First-principles data

1. gas-phase dissociation Ta(SiMe3)Cl4 → TaCl4 + SiMe3: r2SCAN-D4//ωB97X-D3(BJ) (remark: not checked against measurements) bond strength (BDE, 0 K) 1.99 eV
2. gas-phase dissociation RhCp(py) → RhCp + pyridine, py: pyridine: B2GP-PLYP-D3(BJ)//ωB97X-D3(BJ) (remark: not checked against measurements) bond strength (BDE, 0 K) 2.57 eV
3. dissociation of CoH₂ into CoH and H in the gas phase: CCSD(T)//ωB97X-D3(BJ) (remark: not checked against measurements; spin-contaminated) bond strength (BDE, 0 K) 2.53 eV
4. gas-phase dissociation MoCp(CO)(NO) → MoCp(CO) + NO: PBE0-D3(BJ)//ωB97X-D3(BJ) (remark: not checked against measurements; a ground state's spin is unsure) bond strength (BDE, 0 K) 3.33 eV
5. dissociation of SnHI₂ into SnHI and I in the gas phase: r2SCAN-D4//ωB97X-D3(BJ) (remark: not checked against measurements) bond strength (BDE, 0 K) 1.55 eV
6. gas-phase dissociation ZrEtCl → ZrEt + Cl: PBE0-D3(BJ)//ωB97X-D3(BJ) (remark: not checked against measurements; a ground state's spin is unsure) bond strength (BDE, 0 K) 5.43 eV
7. the gas-phase dissociation AlBr3(CO) → AlBr3 + CO: ωB97M-V//ωB97X-D3(BJ) (remark: not checked against measurements) bond strength (BDE, 0 K) 0.43 eV
8. gas-phase dissociation GaH2(NMe2) → GaH2 + NMe2: CCSD(T)//ωB97X-D3(BJ) (remark: not checked against measurements) bond strength (BDE, 0 K) 3.57 eV
9. gas-phase dissociation TiCl3(NEtMe) → TiCl2(NEtMe) + Cl: B2GP-PLYP-D3(BJ)//ωB97X-D3(BJ) (remark: not checked against measurements) bond strength (BDE, 0 K) 4.36 eV
10. the gas-phase dissociation CrOBr3 → CrOBr2 + Br: CCSD(T)//ωB97X-D3(BJ) (remark: not checked against measurements; some of this molecule's thresholds have a large triples correction; spin-contaminated) bond strength (BDE, 0 K) 1.82 eV
11. dissociation of BOI into BI and O in the gas phase: r2SCAN-D4//ωB97X-D3(BJ) (remark: not checked against measurements) bond strength (BDE, 0 K) 8.63 eV
12. cleavage of the BF–OH bond in gas-phase BF(OH): r2SCAN-D4//ωB97X-D3(BJ) (remark: not checked against measurements) bond strength (BDE, 0 K) 4.35 eV
13. cleavage of the Co(NO)(N₂)–CO bond in gas-phase Co(CO)(NO)(N₂): PBE0-D3(BJ)//ωB97X-D3(BJ) (remark: not checked against measurements) bond strength (BDE, 0 K) 1.50 eV
14. cleavage of the AlF(NH₂)–NH₂ bond in gas-phase AlF(NH₂)₂: ωB97M-V//ωB97X-D3(BJ) (remark: not checked against measurements) bond strength (BDE, 0 K) 4.69 eV
15. gas-phase dissociation ZrCl2(OiPr) → ZrCl2 + OiPr: B2GP-PLYP-D3(BJ)//ωB97X-D3(BJ) (remark: not checked against measurements) bond strength (BDE, 0 K) 5.48 eV
16. cleavage of the Rh(CO)₂–CO bond in gas-phase Rh(CO)₃: ωB97M-V//ωB97X-D3(BJ) (remark: not checked against measurements) bond strength (BDE, 0 K) 1.26 eV
17. gas-phase dissociation MoCp(OH) → MoCp + OH: PBE0-D3(BJ)//ωB97X-D3(BJ) (remark: not checked against measurements) bond strength (BDE, 0 K) 5.23 eV
18. gas-phase dissociation SbH2Ph → SbHPh + H: PBE0-D3(BJ)//ωB97X-D3(BJ) (remark: not checked against measurements) bond strength (BDE, 0 K) 2.62 eV
19. gas-phase dissociation AsHPh → AsPh + H: ωB97M-V//ωB97X-D3(BJ) (remark: not checked against measurements) bond strength (BDE, 0 K) 2.90 eV
20. dissociation of MoF₅(SH) into MoF₄(SH) and F in the gas phase: r2SCAN-D4//ωB97X-D3(BJ) (remark: not checked against measurements) bond strength (BDE, 0 K) 3.45 eV
21. dissociation of SbCl₂I into SbCl₂ and I in the gas phase: ωB97M-V//ωB97X-D3(BJ) (remark: not checked against measurements) bond strength (BDE, 0 K) 2.02 eV
22. gas-phase dissociation Ga(allyl)3 → Ga(allyl)2 + allyl: PBE0-D3(BJ)//ωB97X-D3(BJ) (remark: not checked against measurements) bond strength (BDE, 0 K) 2.29 eV
23. the gas-phase dissociation BMeI2 → BI2 + CH3: B2GP-PLYP-D3(BJ)//ωB97X-D3(BJ) (remark: not checked against measurements) bond strength (BDE, 0 K) 4.29 eV
24. the gas-phase dissociation SiH2(OSiMe3) → SiH(OSiMe3) + H: B2GP-PLYP-D3(BJ)//ωB97X-D3(BJ) (remark: not checked against measurements) bond strength (BDE, 0 K) 2.43 eV
25. gas-phase dissociation n-C3F7OCH3 → CF3CF2CF2OCH2 + H, parent molecule: heptafluoropropyl methyl ether: B2GP-PLYP-D3(BJ)//ωB97X-D3(BJ) (remark: not checked against measurements) bond strength (BDE, 0 K) 4.21 eV
26. dissociation of SnF(NH₂)₃ into Sn(NH₂)₃ and F in the gas phase: CCSD(T)//ωB97X-D3(BJ) (remark: not checked against measurements) bond strength (BDE, 0 K) 5.11 eV
27. gas-phase dissociation SnCl(NMe2)2 → SnCl(NMe2) + NMe2: r2SCAN-D4//ωB97X-D3(BJ) (remark: not checked against measurements) bond strength (BDE, 0 K) 0.74 eV
28. dissociation of MoBr₅ into MoBr₄ and Br in the gas phase: ωB97M-V//ωB97X-D3(BJ) (remark: not checked against measurements) bond strength (BDE, 0 K) 0.96 eV
29. the gas-phase dissociation CoF(CO) → CoF + CO: CCSD(T)//ωB97X-D3(BJ) (remark: not checked against measurements; a ground state's spin is unsure) bond strength (BDE, 0 K) 2.07 eV
30. gas-phase dissociation YMe2(OH) → YMe2 + OH: ωB97M-V//ωB97X-D3(BJ) (remark: not checked against measurements) bond strength (BDE, 0 K) 5.50 eV
31. the gas-phase dissociation GaCl2(OiPr) → GaCl(OiPr) + Cl: B2GP-PLYP-D3(BJ)//ωB97X-D3(BJ) (remark: not checked against measurements) bond strength (BDE, 0 K) 4.20 eV
32. dissociation of ReOBr into ReO and Br in the gas phase: r2SCAN-D4//ωB97X-D3(BJ) (remark: not checked against measurements; a ground state's spin is unsure; lacks the spin-orbit correction) bond strength (BDE, 0 K) 4.37 eV